When SnGe2SiO8 (Imm2, #44) (at a pressure of 8 GPa) is calculated with DFT (LDA), the volume is 9.2 Å³ per atom.